Crystal  Space group  Functional  Formation enthalpy [eV/atom]
Ba4Sr15La  P4/mmm  DFT-r2SCAN  0.02
Ba2MgIn  Imm2  DFT-r2SCAN  -0.30